DFT results

crystal  space group  method  average volume per atom [Å3/atom]
In3Ga3N4Sb2  P3m1, trigonal  DFT-PBEsol  17.7